Ta4N3 (I4/mmm), H migration by the interstitial mechanism, at the highest saddle for diffusion within the (001) plane, H next to 2 Ta and 1 N / r²SCAN / d$_{min}$(H-Ta) 1.66 Å / d$_{min}$(H-N) 1.67 Å / distance between the H atom and the closest N site of the perfect lattice 1.13 Å / jump length of H 4.39 Å